Simulation summary

r²SCAN+rVV10 run on As2Cs3Na2Rb (P3m1, trigonal) finished: mean Bader basin volume (Cs) = 42.4 Å³, mean Bader basin volume (Rb) = 31.8 Å³, mean Bader basin volume (Na) = 13.5 Å³, mean Bader basin volume (As) = 58.5 Å³